Simulation summary

When H interstitial in 1:1:1 (In:Sn:Zn) amorphous In-Sn-Zn oxide (mean across sites) is calculated with HSE06 (relaxed in HSE06) + transition-state theory with r2SCAN prefactors (remark: a learned potential made the glass; not checked against measurements; in r2SCAN it would probably ionise first at some sites; a larger cell would probably lower r2SCAN's barrier at some sites), the log10 of the jump rate in Hz at 100 °C, lowest-barrier H hop between metal neighbours, charge state -1 is 0.6, the log10 of the jump rate in Hz at 250 °C, lowest-barrier H hop between metal neighbours, charge state -1 is 4.2 and the log10 of the jump rate in Hz at 400 °C, lowest-barrier H hop between metal neighbours, charge state -1 is 6.3.